Crystal	Method	Energy change in the hop [eV]	Migration barrier [eV]
Zn hop along Si3+–O–Si4+ bridge no. 1 (bridging angle 123°) in Si(001)–SiO2 interface model B at strain ε = +1.4%	HSE06 (CP2K, on relaxed structures, arrangements: 3, test path: True)	-0.447	0.807
Ar migration along the Si⁰–Si³⁺–O path at a thick Si(001)/SiO2 interface (model F, entry 7, Si–Si bond length 2.35 Å, Si–O–Si bond angle 131°)	HSE06 (VASP, on a learned potential's structure)	-0.525	0.0439
Ga migration along Ge–O–Si⁴⁺ (Ge on a Si³⁺ site) at the Si(111)/SiO2 interface (model A, across bridge 25, Si–O–Si angle 142°)	PET-MAD (a learned potential)	1.54	1.77
Al hopping along Si⁰-Si²⁺-O at a rough Si(001)/SiO2 interface (entry 8: Si-Si 2.30 Å, Si-O-Si 132°) with charge +2	r²SCAN (CP2K, on a learned potential's structure)	-0.420	1.16
Si hopping along Si³⁺-O-Si⁴⁺ at a Si(001)/SiO2 interface, model A (across 1: Si-O-Si 118°)	PET-MAD (a learned potential)	0.629	0.843
Sb hopping along Si⁰-Si²⁺-O at a Si(001)/SiO2 interface, model A (entry 34: Si-Si 2.38 Å, Si-O-Si 142°) at +3.0% strain	PET-MAD (a learned potential)	-0.350	0.409
O hopping along Si⁰-Si²⁺-O at a Si(001)/SiO2 interface, model A (entry 12: Si-Si 2.33 Å, Si-O-Si 138°)	HSE06 (VASP, on a learned potential's structure)	4.78	5.27
B hopping along NH(for O)-Si⁴⁺-O at a thick rough Si(001)/SiO2 interface, model C (around 34: Si-O-Si 150° and 149°)	PET-MAD (a learned potential)	-1.25	1.57
O hopping along Si⁰-Sn(for Si³⁺)-SiH2(for O) at a Si(111)/SiO2 interface, model E (entry 33: Si-Si 2.43 Å, Si-O-Si 131°)	PET-MAD (a learned potential)	-0.248	1.61
P hopping along Si⁰-Si³⁺-S(for O) at a Si(110)/SiO2 interface, model A (entry 43: Si-Si 2.37 Å, Si-O-Si 145°) at +5.0% strain	HSE06 (CP2K, on a learned potential's structure)	1.12	1.12
Li diffusion step along the Si⁰–Si³⁺–O linkage for entry 22 (Si–Si = 2.42 Å, Si–O–Si = 142°) of thick Si(001)/SiO2 interface model H	r²SCAN (CP2K, on a learned potential's structure)	0.203	0.261
Pt hopping along O-Si⁴⁺-CH2(for O) at a Si(110)/SiO2 interface, model G (around 37: Si-O-Si 158° and 150°) at -0.1% strain	PET-MAD (a learned potential)	-0.811	0.431
arsenic diffusion via the Si⁰–Si²⁺–O pathway at the -1.2% strained SiO2/Si(001) interface (model B, entry 21, d(Si–Si) = 2.35 Å, ∠Si–O–Si = 142°)	r²SCAN (CP2K, on a learned potential's structure)	1.14	2.57
Ge jump from Si³⁺ to Si⁴⁺ via bridging O at a rough SiO2/Si(001) interface (across bridge 14, ∠Si–O–Si = 141°)	PET-MAD (a learned potential)	0.0294	0.847
B hopping along Si²⁺-O-Si⁴⁺ at a Si(001)/SiO2 interface, model B (across 21: Si-O-Si 150°)	HSE06 (VASP, on a learned potential's structure)	0.355	0.575
S hopping along Si¹⁺-Si³⁺-O at a Si(001)/SiO2 interface, model A (entry 48: Si-Si 2.38 Å, Si-O-Si 147°)	PET-MAD (a learned potential)	3.57	4.25
Ga migration along O-Sc-O (Sc substituting for Si⁴⁺) at the Si(110)/SiO2 interface under +5.0% strain (model C, around site 2, Si-O-Si angles 123° and 140°)	PET-MAD (a learned potential)	0.234	0.264
O hopping along Si⁰-Si³⁺-BH(for O) at a Si(111)/SiO2 interface, model E (entry 50: Si-Si 2.34 Å, Si-O-Si 136°) at -1.5% strain with charge +1	DFT-HSE06	-0.704	2.07
Se migration along Si⁴⁺–N–Si⁴⁺ (N on the O site) in a-SiO2 (model B, across 1, ∠Si–O–Si = 114°)	r²SCAN (VASP, relaxed)	-0.114	0.675
C hopping along O-Si⁴⁺-O in amorphous SiO2 with an oxygen vacancy (around 63: Si-O-Si 127° and 147°) at -7.0% strain	PET-MAD (a learned potential)	-0.680	1.34
O hopping along O-Si⁴⁺-CH2(for O) in amorphous SiO2, model A (around 79: Si-O-Si 137° and 138°)	HSE06 (CP2K, on relaxed structures)	-3.73	1.65
Si hopping along Ge(for Si³⁺)-O-Si⁴⁺ at a Si(110)/SiO2 interface, model D (across 7: Si-O-Si 127°) at -3.0% strain	PET-MAD (a learned potential)	0.873	1.22
platinum migrating across the O–Si(IV)–O unit around site 1 in SiO2 glass (model A, 119° and 138° Si–O–Si bridges)	PET-MAD (a learned potential)	0.332	1.53
Pd diffusion step at the model B Si(001)–SiO2 boundary (pathway Si3+–Si3+–O, entry 1, r(Si–Si) = 2.26 Å, θ(Si–O–Si) = 123°) with +5.0% applied strain	PET-MAD (a learned potential)	-0.239	0.742
single Na hop via Si⁰-Si²⁺-O (Si(001)/SiO2 interface, model A, entry no. 11, r(Si-Si) = 2.33 Å, θ(Si-O-Si) = 138°, strain ε = +5.5%)	PET-MAD (a learned potential)	-1.29	0.303
B hopping along Si⁰-Ge(for Si³⁺)-N(for O) at a Si(110)/SiO2 interface, model A (entry 1: Si-Si 2.33 Å, Si-O-Si 125°)	PET-MAD (a learned potential)	-2.74	0.401
one oxygen atom moving along the Ge-CH2-Si⁴⁺ linkage (one Si⁴⁺ replaced by Ge, the bridging O by CH2) in an amorphous SiO2 network containing one O vacancy (across 43, 158° Si-O-Si angle)	PET-MAD (a learned potential)	-0.679	1.87
Ga migration along O-Al-O (Al substituting for Si⁴⁺) at a thick Si(001)/SiO2 interface (model C, around site 3, Si-O-Si angles 129° and 147°)	PET-MAD (a learned potential)	-3.19	0.0142
Se hopping along Si⁰-Si¹⁺-PH(for O) at a Si(111)/SiO2 interface, model E (entry 21: Si-Si 2.38 Å, Si-O-Si 127°)	PET-MAD (a learned potential)	0.465	1.73
P hopping along Si³⁺-CH2(for O)-Si⁴⁺ at a Si(001)/SiO2 interface, model B (across 10: Si-O-Si 138°)	PET-MAD (a learned potential)	-0.138	0.309
sulfur hop along Sn–Se–Ge, with Sn substituted for Si¹⁺, Se for O and Ge for Si⁴⁺, in model C of the Si(111)/SiO2 interface (across site 20, Si–O–Si bond angle of 135°)	DFT-HSE06	-0.134	0.255
B hopping along CH2(for O)-Si⁴⁺-NH(for O) at a thick rough Si(001)/SiO2 interface, model C (around 24: Si-O-Si 136° and 125°) at -2.0% strain with charge +1	PET-MAD (a learned potential)	-0.621	2.08